Calculations on VCrCo2Si2 (space group Pmn21, #31) with DFT (r2SCAN) yield a formation enthalpy of -0.5 eV/atom.